Simulation summary

Formula	Space group	Functional	DOS within ~0.4 eV of E_F [states/eV per atom]
CuSb3Zr2	P-4m2	rSCAN	0.505